{"compound": "Ga6S2SeTe3", "space_group": "Cm", "method": "r2SCAN+D3(BJ)", "lattice parameter along the a axis [Å]": 17.68, "unit-cell edge length b [Å]": 3.878, "unit-cell edge length c [Å]": 10.11}